Computed values

According to HSE06 on r2SCAN geometries, a Zn atom (bonded to 5 O; 2.68 Å from the defect) at an O vacancy (charge +2; the missing O was bonded to 2 In and 2 Zn; nearest metals In at 2.4 Å, In at 2.7 Å, Zn at 2.7 Å, Zn at 2.7 Å and Zn at 2.7 Å) in amorphous ternary oxide containing indium and zinc in a mole ratio of 1 to 1 (remark: such values missed their lab check; a learned potential made the glass) has a quadrupole coupling C_Q of ⁶⁷Zn of 18.7 MHz. At the DFT-r2SCAN level, a Zn atom (bonded to 5 O; 4.00 Å from the defect) at an O vacancy (charge +2; the missing O was bonded to 1 Ga and 2 Zn; nearest metals Ga at 2.4 Å, Zn at 2.7 Å, Zn at 2.7 Å, Zn at 2.7 Å and Zn at 2.8 Å) in amorphous Ga-Zn oxide (Ga:Zn = 1:5) (remark: such values missed their lab check; a learned potential made the glass) shows a quadrupole coupling C_Q of ⁶⁷Zn of -20.6 MHz and a field-gradient asymmetry η of 0.59. At the DFT-r2SCAN level, a Zn atom (bonded to 4 O; to 5 O without the defect; 2.41 Å from the defect) at an O vacancy holding one H (charge +1; as H on metal; the missing O was bonded to 1 In and 2 Zn; nearest metals Zn at 1.9 Å, In at 1.9 Å, Zn at 2.4 Å, In at 3.4 Å and In at 3.5 Å) in amorphous ternary oxide containing indium and zinc in a mole ratio of 2 to 1 (remark: such values missed their lab check; a learned potential made the glass; the sign means little, as η is near 1) shows a quadrupole coupling C_Q of ⁶⁷Zn of 24.9 MHz and a field-gradient asymmetry η of 0.98. At the DFT-r2SCAN level, a Zn atom (bonded to 4 O; 3.87 Å from the defect) at an O vacancy with one H 2.4 Å away (charge -1; as H on metal; the missing O was bonded to 1 In and 3 Zn; the metals nearest to the vacant site are In at 1.7 Å, Zn at 1.8 Å, Zn at 2.0 Å, Zn at 2.3 Å and In at 3.3 Å) in amorphous ternary oxide containing indium and zinc in a mole ratio of 1 to 3 (remark: such values missed their lab check; a learned potential made the glass; it may ionize in a larger cell; metals trap two of the electrons, and in HSE06 such forms are almost never as stable as charge +1) shows a quadrupole coupling C_Q of ⁶⁷Zn of 14.9 MHz and a field-gradient asymmetry η of 0.75.